Calculated properties

Formula	Symmetry	Case	Theory	Remark	Result	measured
spinel nickel germanate	-	external pressure of 7.5 GPa	AM05	-	maximum atom-resolved spin moment 1.535 Bohr magnetons	Ni2GeO4 (spinel, Fd-3m) at ambient pressure: ordered moment = 2.2 μB (for Ni, neutron diffraction)
β-lithium orthotantalate	C2/c	-1% strain applied along the [001] axis	HSE06	-	d_max from O to its first coordination shell 2.208 Å; average transverse strain 0.304 %	-
Rb2VSeCl5	I4mm	-	PET-MAD-S 1.6 (machine-learned potential)	-	bulk elastic modulus 17 GPa	-
La2Rh4FeBi3	P-4m2	-	GGA-PBEsol	not the ground state; without LO-TO splitting	ω_max(Γ) 220 cm⁻¹	-
Pd5Cu4Ge2Sb	P3m1	-	GGA-PBEsol	-	V/N 14.3 Å³ per atom	-
Ti2PtNiGe2	R3m	-	MACE-MPA-0 (machine-learned potential)	-	elastic tensor component C44 54.03 GPa; Poisson's ratio from the Hill-averaged bulk and shear moduli 0.332; speed of sound (longitudinal, polycrystalline) 5.224 km/s; aggregate shear-wave velocity VS 2.621 km/s; Debye temperature derived from elastic moduli 342.4 K	-
Zn3SiGe2C3S3	P31m	ordered P31m structure with 67% unlike-atom pairs	GGA-PBEsol	-	V/N 14.6 Å³ per atom	-
Ti2Mo2CN	Imm2	under biaxial strain of -1.5% in the (100) plane	PET-MAD-S 1.6 (machine-learned potential)	-	V/N 12.2 Å³ per atom	-